Calculated properties

| Crystal | Space group | System | Method | Remark | Result |
|---|---|---|---|---|---|
| the reaction Ru(EtCp)2* → Ru(EtCp)* + (EtCp)* on Al-terminated RuAl(100) precovered with 13.6 H per nm² | - | 1.61 nm² cell | harmonic transition-state theory on r²SCAN+rVV10//rev-vdW-DF2 | the same calculation in rev-vdW-DF2 missed its lab check on clean surfaces' barriers; DFT didn't follow the whole path; may be too fast, as any rise to the separated fragments isn't counted | log10 of the forward rate constant in s⁻¹ at 200 °C -2.6; log10 of the forward rate constant in s⁻¹ at 300 °C 0.0; log10 of the forward rate constant in s⁻¹ at 400 °C 1.9 |
| YAG (Y3Al5O12) | Ia-3d | Pd on Y's site | r2SCAN | the spin is unsure | m_loc(Pd), q = -2, PAW-sphere projection 0.78 Bohr magnetons |
| HfZrO4 | Pc | W on Hf's site next to a vacancy of O, polar orthorhombic phase, Hf and Zr in alternate (001) planes, charge +1, spin 1/2, on the O site with 2 Hf and 2 Zr at a mean 2.19 Å, about C1 symmetry, nucleus: Zr with 7 O at 2.02 to 2.27 Å, 3.44 Å from the atom with the most spin | DD-PBE0 on HSE06 geometries | hardly checked against measurements for such a metal; the isotropic part lacks core polarization | ⁹¹Zr anisotropic hyperfine coupling constant b (A∥ = a + 2b) -0.48 MHz |
| Zn4SeS3 | P-43m | Li on Zn's site, an ordered alloy, with the pure elements as reservoirs | rev-vdW-DF2 with HSE06 band edges | not checked against measurements | defect formation energy at mid-gap -0.51 eV; most stable charge state with the Fermi level at midgap -1 e |
| an O vacancy with added F near the interface of amorphous HfO2 on amorphous InGaZnO4 | - | 1.9 Å into the amorphous HfO2 from interface 1 | HSE06 | one site in one model; includes a wider rearrangement of the stack; a lower state of another sort isn't counted; a lower structure may be missing; not checked against measurements | Eb (positive if bound) vs. interstitial F 5.5 Å into amorphous HfO2, EF at the valence band maximum of amorphous InGaZnO4 0.65 eV; F dissociation energy to interstitial F 5.5 Å into a-HfO2, EF at mid-gap of a-InGaZnO4 0.65 eV |
| ZnO:Al with compensating cation vacancies, layered hexagonal with the layers fixed flat, cation-site fractions 4.17% Al and 2.08% vacant | - | zero external stress, random alloy modelled by one Zn45Al2O48 SQS | r²SCAN+rVV10 | - | mean Zn charge state from Bader partitioning, positive for electron loss 1.31 e; mean Al charge state from Bader partitioning, positive for electron loss 2.58 e; mean O charge state from Bader partitioning, positive for electron loss -1.34 e |
| gaseous WF3Cl2 | - | name: dichlorotrifluorotungsten | G0W0@ωB97X-D3(BJ)//ωB97X-D3(BJ) | not checked against measurements | ionisation energy of occupied level 19, counted from the highest, degenerate levels grouped 36.1 eV; ionisation energy of occupied level 20, counted from the highest, degenerate levels grouped 37.6 eV |
| pristine amorphous InGaZnO4 | - | band of the symmetric C-H stretch of CH3 bonded to Ga (one mode per cell) at the reacting site after the step AlMe2* → AlMe* + Me* (earlier: AlMe3 monomer dissociates at its bond to Me), 1.2 nm² surface cell | rev-vdW-DF2 | such values missed their lab check in r2SCAN+rVV10; one small patch, and a learned potential made the glass; the product may have lower forms | vibrational frequency in the harmonic approximation 2950 cm⁻¹ |
| CoSi2 | Fm-3m, No. 225 | Cl randomly substituted for Co, c = 12.1/100 per lattice site, or 36% relative to Co sites only | PBEsol | the lattice partly rebuilt itself on relaxing; a cell changed shape, which a film might not allow; not fully relaxed | calculated density 3.94 g cm⁻³; relative volume difference from the pristine crystal with the same number of sites (uncertain by 0.5 percentage points or more) 19.8 % |
| a single Mg adatom on bare cubic TaN(100), distorted | - | - | transition-state theory on rev-vdW-DF2 | the same calculation in r2SCAN+rVV10 missed its lab check on barriers; a soft, vacancy-free slab, unlike the real crystal | per-path rate constant for hopping in the lowest-barrier direction at 25 °C 1.5e+08 s⁻¹; per-path rate constant for hopping in the lowest-barrier direction at 100 °C 1.1e+09 s⁻¹; per-path rate constant for hopping in the lowest-barrier direction at 250 °C 1.2e+10 s⁻¹; per-path rate constant for hopping in the lowest-barrier direction at 400 °C 4.3e+10 s⁻¹ |
| clean surface of HfO2 in the amorphous phase | - | S atom (in SH; bonded to H, and to Hf of the surface; accepting an H bond from O) of reacted H2S (split into SH (on Hf) and H (on O)), surface coverage 0.84 nm⁻² | PBEsol ΔSCF on r²SCAN+rVV10 geometries | not checked against measurements; one small patch, and a learned potential made the glass; other products may be lower | S 2p3/2 XPS peak shift in binding energy, referenced to S with 2 bonded H neighbours in H2S vapour -3.22 eV |
| initially bare W(110), then modified (added Cl: 10.6 per nm²) | - | recoil ejection of WCl from the surface, kick along the outward normal to the group WCl as a whole, which has 10 W-W bonds to the surface and whose W lies 2.38 Å below the highest atom, 0.85 nm² cell at 0 K, one trajectory after a recoil of 10.86 eV | r²SCAN molecular dynamics | - | change in WCl height from 0 to 181.91 fs 3.52 Å; change in WCl height from 0 to 217.63 fs 4.01 Å; change in WCl height from 0 to 257.82 fs 4.51 Å; change in WCl height from 0 to 311.41 fs 5.02 Å |
| argutite (GeO2) | - | substitutional Sc impurity at the Ge site (Sc_Ge), charge 0, spin 1/2, about Cs symmetry, nucleus: Ge with 6 O at 1.83 to 1.97 Å, 1.97 Å from the atom with the most spin | r²SCAN on HSE06 geometries | - | ⁷³Ge quadrupolar coupling constant 13.5 MHz; Voronoi spin population of the atom -0.007 electrons |
| 2H-MoSe2 | - | substitutional Ag impurity at the Mo site (Ag_Mo), μi = μi(pure element) for every species | HSE06 | a hybrid suits this metal reservoir poorly; not checked against measurements | defect formation energy at mid-gap 5.86 eV; most stable charge state with the Fermi level at midgap -1 e; formation energy in the 0 charge state with the Fermi level at the valence band maximum 5.94 eV; formation energy in the -1 charge state with the Fermi level at the valence band maximum 6.57 eV; formation energy in the -2 charge state with the Fermi level at the valence band maximum 7.72 eV |
| wurtzite AlN | - | N-N pair (N_i–N_i), charge -1, C1 symmetry, local vibrational mode: the 2nd highest of 3 found about its light atoms, mainly a stretch of N-N | PBEsol at r²SCAN's lattice | the defect has a further local mode, which wasn't calculated | vibrational frequency in the harmonic approximation 1122 cm⁻¹ |
| In-Ga-Zn oxide (amorphous, 1:4:1 metal atomic ratio) | - | Zn atom (bonded to 4 O; 2.76 Å from the defect) at an O vacancy (charge 0; the missing O was bonded to 3 Ga; nearest metals Ga at 2.2 Å, Ga at 2.3 Å, Ga at 2.3 Å, Zn at 2.8 Å and Ga at 3.1 Å) | LAK on r²SCAN geometries | such values missed their lab check; a learned potential made the glass; includes a lasting rearrangement of the glass | nuclear quadrupole coupling constant C_Q of ⁶⁷Zn 21.4 MHz |
| reaction of the OH⁻ anion with TaO(OH)2–OTaO(OH)2 (model compound for Ta2O5) that cleaves the Ta–O linkage in water | - | hydrolysis in 1 M etchant with 4 extra explicit solvent waters | PBE0-D3(BJ)/SMD//B3LYP-D4 | this method missed its lab check; the metal has fewer neighbors than in many solids, so may react far more easily than its film; the metal may hold too few waters; ωB97M-V's barriers on metals are below measured ones; forms with a further bridge, which can be much lower, were left out | ΔG‡ at 25 °C (maximum rise in G from the reactants or any prior minimum) 52.7 kJ/mol; log₁₀(k_TST/s⁻¹) per bond (25 °C, [etchant] = 1 M) 3.6 |
| wurtzite GaN | P63mc, No. 186 | substitutional Hg impurity at the Ga site (Hg_Ga), charge 0, spin 1/2, about Cs symmetry, nucleus: Ga with 4 N at 1.94 to 1.95 Å, 1.95 Å from the atom with the most spin | r²SCAN on HSE06 geometries | the isotropic part lacks core polarization; in a test radical the isotropic part was over 25% off the all-electron value | A_iso(⁶⁹Ga) -75.4 MHz; anisotropic part (A∥ − a_iso)/2 of the ⁶⁹Ga hyperfine interaction 1.91 MHz |
| Mo3Al | Pm-3n | Pd migration by the vacancy mechanism, on Mo's site, paired with a vacancy of Mo, rich limits set by the pure elements or spontaneous vacancies, ignoring other compounds | RPBE on r²SCAN geometries | the same calculation in r2SCAN missed its lab check; an upper bound; diffusion in real samples may be far faster | activation energy for diffusion including vacancy formation in the molybdenum-rich limit 5.30 eV; activation energy for diffusion including vacancy formation in the aluminum-rich limit 5.00 eV |
| amorphous In-Zn-O with In:Zn = 2:1 | - | Zn atom (bonded to 4 O at 1.90 to 1.99 Å), non-defective cell, melt-quench realization 7 | r2SCAN | such values missed their lab check; a learned potential made the glass | nuclear quadrupole coupling constant C_Q of ⁶⁷Zn 19.3 MHz; ηQ 0.43 |
| initially unpassivated GaAs(110) with fluorine adsorbed to an areal density of 4.4 atoms/nm² | - | removal of one surface atom as GaF(g), 1.35 nm² supercell | HSE06//r²SCAN+rVV10 | not checked against measurements; a rebuilt layer, which a real surface needn't reach; an upper bound | energy of removal at the most favourable site found, using surface ligands where any are needed 2.94 eV |
| interstitial H near the interface of Si3N4 on the polar faces of GaN | - | in the GaN layer, 3.7 Å from its Ga-polar (0001) boundary with Si3N4 (interface 1), +1 state bonded to 1 N, -1 state to 2 Ga | r2SCAN | one site in one model; the H stays a proton, with its electrons on the stack's own atoms; its depth differs with its charge; the same calculation in HSE06 missed its lab check | defect effective U parameter centered on charge state 0 -0.77 eV |
| reaction Ti(C6H6)2(g) + 2 SiCl4(g) + 7 H2(g) → TiSi2(s) + C6H6(g) + 3 C2H4(g) + 8 HCl(g) | - | - | ωB97M-V with measured sublimation enthalpies and rev-vdW-DF2's formation energy of the solid | this method missed its lab check | heat of reaction at 298 K (ΔH) 4.33 eV |
| ZrSi2 | Cmcm | Zn migration by the vacancy mechanism, on Si's site, paired with a vacancy of Si, axes c < a < b | r2SCAN | this method missed its lab check | diffusion activation energy at constant vacancy concentration 1.48 eV |